Formula; Case; Method; Remark; (0/-2) charge transition level above the VBM of amorphous In3GaZn2O8 [eV]; Conduction band minimum of amorphous In3GaZn2O8 minus the (0/-2) charge transition level [eV]; (0/-2) charge transition level above the VBM of amorphous Al2O3 [eV]; Conduction band minimum of amorphous Al2O3 minus the (0/-2) charge transition level [eV]
oxygen interstitial close to the amorphous Al2O3/amorphous In3GaZn2O8 interface; 3.6 Å into the amorphous Al2O3 from interface 1, bonded to 1 Al + 1 In + 1 O at charge +1, bonded to 3 Al at charge -2; HSE06 hybrid DFT; "one site in one model; this method missed its lab check"; 1.79; 0.47; 1.80; 3.64